Compound; Space group; Case; Method; Remark; Result
CsKS2; Imm2; -; r2SCAN; -; volume per atom 38.9 Å³/atom
Sn2TeSe; P4/mmm; -; PBEsol; doubtful: the cell and its end members may not have kept one structure; ΔE_mix vs. Fm-3m SnTe and Fm-3m SnSe 32.37 meV atom⁻¹
(110) HgZnSe2 surface; I-42d; 6.3 Å thick; N12-SX; -; calculated lowest direct band-gap energy E_dir 2.071 eV
ScBi2Se3SCl; Cm; -; r2SCAN; doubtful: it includes the strain energy of another functional's geometry; E_f -1.05 eV/atom
HfZr2SSe5; P3m1; As_Se defect (site 3 of 5), 1 in every 20 substituted; rev-vdW-DF2; doubtful; substitution energy E_sub 1.94 eV
LiMgN; F-43m; Pb substituting for Li, 1 in 16; TASK; doubtful: the moment doesn't fit the electron count, so bands are partly filled on this k-mesh; "M_tot per cell 0.773 μ_B; largest atomic spin magnetic moment 0.098 μ_B"
Rb3KCu2P2; Pm; Va_P^{×} defect (8-fold site), 32-atom host supercell; PBEsol0; doubtful; "calculated maximum gap around the Fermi energy 1.224 eV; calculated ε(lowest unoccupied) − ε(highest occupied) 1.224 eV"
GeSi8C; Imm2; neutral Ge interstitial, 50-atom cell; r2SCAN; -; max. displacement of host atoms 2.308 Å
Fe3GaSn2; P6/mmm; neutral Ga-on-Fe antisite, 36-atom cell; PBEsol; doubtful: the moment doesn't fit the electron count, so bands are partly filled on this k-mesh; "M_tot per cell 3.31 μ_B; largest atomic spin magnetic moment 1.958 μ_B"
CaAg2S2; P-3m1; -; WC; doubtful: it includes the strain energy of another functional's geometry; E_f -0.89 eV/atom
La2PtPd; R-3m; (11-20) surface, 6.3 Å film; PET-MAD-S 1.6 (machine-learned potential); -; specific surface energy 1.10 J/m2
(110) SrBiBS4 surface; C2/m; 11.2 Å thick; WC; doubtful: it includes the strain energy of another functional's geometry; specific surface energy 0.42 J/m2
Ta3Nb3Pt2; R32; -; r2SCAN; -; D(E) averaged from about 0.2 eV below to about 0.2 eV above E_F 1.096 states/eV per atom
(100) ScPd5Ag2 surface; I4/mmm; 8.0 Å thick; HSE06; -; D(E) averaged from about 0.2 eV below to about 0.2 eV above E_F 0.279 states/eV per atom
GeSb3; R-3m; -; HSE06; -; E_f 0.11 eV/atom
BaCuZn2; R-3m; -; r2SCAN; -; E_f -0.17 eV/atom